Calculated properties

Compound, Space group, Case, Theory, Remark, Result
PbMgLi2, "P63/mmc, no. 194", "neutral vacancy on the Mg sublattice (V_Mg), supercell of 24 atoms", r2SCAN, "doubtful: the moment doesn't fit the electron count, so bands are partly filled on this k-mesh", theoretical HOMO-LUMO energy gap ΔEHL 0.000 eV
(010)-oriented Sb4SeTe5 surface, "C2/m, no. 12", 8.5 Å slab, revPBE, -, ionization potential 4.60 eV
MoSTe, "P-3m1, no. 164", "2D sheet, 2 monolayers", PBE+D3(BJ), -, theoretical smallest direct gap 1.404 eV
PbSnO2, P21/m, "sheet, 1 layer", PBEsol, -, ionization potential 4.50 eV
sodium octafluoroprotactinate(V) (Na3PaF8), "I4/mmm, no. 139", "neutral He interstitial defect (He_i), supercell size: 24 atoms, reference: pure elements", SevenNet-l3i5 (machine-learned potential), -, formation energy 0.27 eV
Zr3Se2S4, P-1, "sheet, 2 layers", HSE06@PBE, -, theoretical E_gap 1.83 eV
Sn6Hf2PS15, "C2/m, no. 12", middle impurity pair, r2SCAN+D3(BJ), doubtful: it includes the strain energy of another functional's geometry, defect–defect interaction energy (negative if attractive) -0.072 eV
MnCoBi2Sb2, Pm, -, SevenNet-l3i5 (machine-learned potential), -, volume per atom 23.3 Å³/atom
HfSnTe4, I-4, "neutral Hf vacancy, under -1.2% of biaxial strain in the (001) plane, 30-atom cell", mBJ, -, theoretical widest band gap in the vicinity of the Fermi level 0.539 eV; theoretical HOMO-LUMO energy gap ΔEHL 0.539 eV
CdHgTe2, P3m1, "neutral Te vacancy (next to 1 Cd and 3 Hg), 36-atom cell, from the pure elements", r2SCAN, -, formation energy 2.27 eV
MoWSe3Te, "P3m1, no. 156", -, rSCAN, -, theoretical widest band gap in the vicinity of the Fermi level 0.412 eV; theoretical HOMO-LUMO energy gap ΔEHL 0.412 eV
BiSb3Se4Te2, Pm, "sheet, 1 layer", SCAN, doubtful: it includes the strain energy of another functional's geometry, E_form -0.16 eV per atom